A B–Fe defect pair (B_Ga–Fe_Ga) in wurtzite gallium nitride (charge 0, spin 5/2, about C1 symmetry, nucleus: Ga with 4 N at 1.94 to 1.95 Å, 3.22 Å from the atom with the most spin) was studied in DD-PBE0 on HSE06 geometries (remark: the sign means little, as η is near 1), where its ⁶⁹Ga quadrupole coupling constant equals -1.72 MHz.

In on Ga's site next to interstitial O in beta-Ga2O3 [C2/m] (charge -1, spin 1/2, on the Ga site with 6 O at a mean 2.00 Å, about C1 symmetry, nucleus: Ga with 5 O at 1.85 to 2.10 Å, 2.1 Å from the atom with the most spin, mean of 2 alike) was studied in PBEsol on HSE06 geometries (remark: this charge is never the stable one), where its ⁶⁹Ga quadrupole coupling constant equals -22.1 MHz and its net spin within the atom's Voronoi cell equals -0.006 electrons.